- amorphous indium gallium zinc oxide with an atomic ratio of In:Ga:Zn = 1:4:1, O atom (of those within 4 Å) whose 1s level changes most at an O vacancy holding one H (charge -1; with two electrons trapped on metals): LAK on r²SCAN geometries (remark: such values missed their lab check; a learned potential made the glass; some sites may ionize in a larger cell; some sites include a lasting rearrangement of the glass; most sites are probably less stable than at charge +1) mean absolute nuclear quadrupole coupling constant C_Q of oxygen-17 across 6 sites 4.78 MHz, smallest absolute ¹⁷O NQCC (C_Q) of 6 oxygen sites 2.59 MHz, upper end of the range of ¹⁷O C_Q magnitudes across 6 sites 6.53 MHz, ¹⁷O C_Q magnitude std. dev. (1σ, 6 sites) 1.38 MHz
- amorphous InGaZnO4, hydroxyl's O at interstitial H (charge -1; with two electrons trapped on metals): LAK on r²SCAN geometries (remark: such values missed their lab check; a learned potential made the glass; some sites may ionize in a larger cell; some sites aren't minima in HSE06; most sites include a lasting rearrangement of the glass; most sites are probably less stable than at charge +1) ¹⁷O C_Q magnitude (mean of the 14 sites with 1 In and 2 Zn neighbors) 5.86 MHz
- amorphous indium gallium zinc oxide with an atomic ratio of In:Ga:Zn = 2:3:1, O atom (of those within 4 Å) whose 1s level changes most at an O vacancy (charge +2): LAK on r²SCAN geometries (remark: such values missed their lab check; a learned potential made the glass; some sites include a lasting rearrangement of the glass) mean absolute nuclear quadrupole coupling constant C_Q of oxygen-17 across 7 sites 4.06 MHz, smallest absolute ¹⁷O NQCC (C_Q) of 7 oxygen sites 2.85 MHz, upper end of the range of ¹⁷O C_Q magnitudes across 7 sites 5.19 MHz, ¹⁷O C_Q magnitude std. dev. (1σ, 7 sites) 0.92 MHz
- amorphous indium gallium zinc oxide with an atomic ratio of In:Ga:Zn = 3:2:1, O atom (of those within 4 Å) whose 1s level changes most at an O vacancy (charge +2): r²SCAN (remark: such values missed their lab check; a learned potential made the glass; some sites include a lasting rearrangement of the glass) mean absolute nuclear quadrupole coupling constant C_Q of oxygen-17 across 8 sites 3.94 MHz, smallest absolute ¹⁷O NQCC (C_Q) of 8 oxygen sites 2.04 MHz, upper end of the range of ¹⁷O C_Q magnitudes across 8 sites 5.48 MHz, ¹⁷O C_Q magnitude std. dev. (1σ, 8 sites) 1.27 MHz
- amorphous indium gallium zinc oxide with an atomic ratio of In:Ga:Zn = 3:1:2, hydroxyl's O at an O vacancy holding two H (charge +2): LAK on r²SCAN geometries (remark: such values missed their lab check; a learned potential made the glass; some sites include a lasting rearrangement of the glass) mean absolute nuclear quadrupole coupling constant C_Q of oxygen-17 across 5 sites 5.30 MHz, smallest absolute ¹⁷O NQCC (C_Q) of 5 oxygen sites 3.50 MHz, upper end of the range of ¹⁷O C_Q magnitudes across 5 sites 6.90 MHz, ¹⁷O C_Q magnitude std. dev. (1σ, 5 sites) 1.33 MHz
- amorphous In-Zn mixed oxide with a molar In-to-Zn ratio of 5:1, O atom (of those within 4 Å) whose 1s level changes most at an O vacancy holding one H (charge +1): LAK on r²SCAN geometries (remark: such values missed their lab check; a learned potential made the glass) mean absolute nuclear quadrupole coupling constant C_Q of oxygen-17 across 6 sites 3.23 MHz, smallest absolute ¹⁷O NQCC (C_Q) of 6 oxygen sites 1.34 MHz, upper end of the range of ¹⁷O C_Q magnitudes across 6 sites 5.19 MHz, ¹⁷O C_Q magnitude std. dev. (1σ, 6 sites) 1.61 MHz
- amorphous In-Ga mixed oxide with a molar In-to-Ga ratio of 1:1, O atom (of those within 4 Å) whose 1s level changes most at an O vacancy holding one H (charge +1): HSE06 on r²SCAN geometries (remark: such values missed their lab check; a learned potential made the glass; some sites include a lasting rearrangement of the glass) mean absolute nuclear quadrupole coupling constant C_Q of oxygen-17 across 12 sites 4.09 MHz, smallest absolute ¹⁷O NQCC (C_Q) of 12 oxygen sites 1.68 MHz, upper end of the range of ¹⁷O C_Q magnitudes across 12 sites 6.21 MHz, ¹⁷O C_Q magnitude std. dev. (1σ, 12 sites) 1.63 MHz
- amorphous indium gallium zinc oxide with an atomic ratio of In:Ga:Zn = 2:1:2, O atom (of those within 4 Å) whose 1s level changes most at interstitial H (charge -1): HSE06 on r²SCAN geometries (remark: such values missed their lab check; a learned potential made the glass; some sites aren't minima in HSE06; some sites include a lasting rearrangement of the glass; most sites probably have a lower form) mean absolute nuclear quadrupole coupling constant C_Q of oxygen-17 across 16 sites 3.67 MHz, smallest absolute ¹⁷O NQCC (C_Q) of 16 oxygen sites 2.00 MHz, upper end of the range of ¹⁷O C_Q magnitudes across 16 sites 5.81 MHz, ¹⁷O C_Q magnitude std. dev. (1σ, 16 sites) 1.08 MHz, size of the quadrupole coupling C_Q of ¹⁷O (mean over the 3 sites where it's bonded to 3 In) 5.26 MHz, size of the quadrupole coupling C_Q of ¹⁷O (mean over the 3 sites where it's bonded to 1 In, 1 Ga and 1 Zn) 4.12 MHz
- amorphous In-Ga-Zn oxide (In:Ga:Zn = 1:3:2), O atom (of those within 4 Å) whose 1s level changes most at an O vacancy holding one H (charge -1; with two electrons trapped on metals): LAK on r²SCAN geometries (remark: such values missed their lab check; a learned potential made the glass; some sites may ionize in a larger cell; some sites aren't minima in HSE06; some sites include a lasting rearrangement of the glass; most sites are probably less stable than at charge +1) mean absolute nuclear quadrupole coupling constant C_Q of oxygen-17 across 17 sites 3.85 MHz, smallest absolute ¹⁷O NQCC (C_Q) of 17 oxygen sites 2.07 MHz, upper end of the range of ¹⁷O C_Q magnitudes across 17 sites 5.94 MHz, ¹⁷O C_Q magnitude std. dev. (1σ, 17 sites) 1.05 MHz
- amorphous In-Zn mixed oxide with a molar In-to-Zn ratio of 1:2, O atom (of those within 4 Å) whose 1s level changes most at an O vacancy (charge +2): r²SCAN (remark: such values missed their lab check; a learned potential made the glass; some sites aren't minima in HSE06; some sites include a lasting rearrangement of the glass) mean absolute nuclear quadrupole coupling constant C_Q of oxygen-17 across 8 sites 3.51 MHz, smallest absolute ¹⁷O NQCC (C_Q) of 8 oxygen sites 1.49 MHz, upper end of the range of ¹⁷O C_Q magnitudes across 8 sites 5.50 MHz, ¹⁷O C_Q magnitude std. dev. (1σ, 8 sites) 1.33 MHz
- amorphous In-Ga-Zn oxide (In:Ga:Zn = 2:1:1), O atom (of those within 4 Å) whose 1s level changes most at an O vacancy (charge 0): LAK on r²SCAN geometries (remark: such values missed their lab check; a learned potential made the glass; some sites may ionize in a larger cell; some sites include a lasting rearrangement of the glass) mean absolute nuclear quadrupole coupling constant C_Q of oxygen-17 across 27 sites 3.11 MHz, smallest absolute ¹⁷O NQCC (C_Q) of 27 oxygen sites 1.63 MHz, upper end of the range of ¹⁷O C_Q magnitudes across 27 sites 5.51 MHz, ¹⁷O C_Q magnitude std. dev. (1σ, 27 sites) 1.17 MHz, ¹⁷O C_Q magnitude (mean of the 4 sites with 2 In and 1 Ga neighbors) 3.68 MHz, size of the quadrupole coupling C_Q of ¹⁷O (mean over the 5 sites where it's bonded to 2 In, 1 Ga and 1 Zn) 2.72 MHz
- amorphous In-Zn mixed oxide with a molar In-to-Zn ratio of 1:3, hydroxyl's O at interstitial H (charge +1): HSE06 on r²SCAN geometries (remark: such values missed their lab check; a learned potential made the glass; some sites include a lasting rearrangement of the glass) mean absolute nuclear quadrupole coupling constant C_Q of oxygen-17 across 15 sites 4.72 MHz, smallest absolute ¹⁷O NQCC (C_Q) of 15 oxygen sites 3.11 MHz, upper end of the range of ¹⁷O C_Q magnitudes across 15 sites 6.20 MHz, ¹⁷O C_Q magnitude std. dev. (1σ, 15 sites) 0.99 MHz, ¹⁷O C_Q magnitude (mean of the 3 sites with 1 In and 2 Zn neighbors) 5.34 MHz, size of the quadrupole coupling C_Q of ¹⁷O (mean over the 9 sites where it's bonded to 3 Zn) 4.69 MHz
- amorphous In2O3, O atom (of those within 4 Å) whose 1s level changes most at an O vacancy holding two H (charge 0): HSE06 on r²SCAN geometries (remark: such values missed their lab check; a learned potential made the glass; some sites aren't minima in HSE06; some sites include a lasting rearrangement of the glass) mean absolute nuclear quadrupole coupling constant C_Q of oxygen-17 across 4 sites 3.95 MHz, smallest absolute ¹⁷O NQCC (C_Q) of 4 oxygen sites 2.82 MHz, upper end of the range of ¹⁷O C_Q magnitudes across 4 sites 5.79 MHz, ¹⁷O C_Q magnitude std. dev. (1σ, 4 sites) 1.28 MHz
- amorphous In-Ga oxide (In:Ga = 1:2), hydroxyl's O at interstitial H (charge +1): r²SCAN (remark: such values missed their lab check; a learned potential made the glass; some sites include a lasting rearrangement of the glass) mean absolute nuclear quadrupole coupling constant C_Q of oxygen-17 across 8 sites 5.47 MHz, smallest absolute ¹⁷O NQCC (C_Q) of 8 oxygen sites 4.17 MHz, upper end of the range of ¹⁷O C_Q magnitudes across 8 sites 6.59 MHz, ¹⁷O C_Q magnitude std. dev. (1σ, 8 sites) 0.91 MHz
- amorphous In-Ga mixed oxide with a molar In-to-Ga ratio of 3:1, O atom (of those within 4 Å) whose 1s level changes most at an O vacancy holding two H (charge 0): r²SCAN (remark: such values missed their lab check; a learned potential made the glass) mean absolute nuclear quadrupole coupling constant C_Q of oxygen-17 across 4 sites 3.26 MHz, smallest absolute ¹⁷O NQCC (C_Q) of 4 oxygen sites 2.22 MHz, upper end of the range of ¹⁷O C_Q magnitudes across 4 sites 5.74 MHz, ¹⁷O C_Q magnitude std. dev. (1σ, 4 sites) 1.67 MHz
- amorphous Ga-Zn mixed oxide with a molar Ga-to-Zn ratio of 1:1, hydroxyl's O at interstitial H (charge +1): HSE06 on r²SCAN geometries (remark: such values missed their lab check; a learned potential made the glass; some sites include a lasting rearrangement of the glass) mean absolute nuclear quadrupole coupling constant C_Q of oxygen-17 across 7 sites 5.80 MHz, smallest absolute ¹⁷O NQCC (C_Q) of 7 oxygen sites 4.31 MHz, upper end of the range of ¹⁷O C_Q magnitudes across 7 sites 7.39 MHz, ¹⁷O C_Q magnitude std. dev. (1σ, 7 sites) 1.07 MHz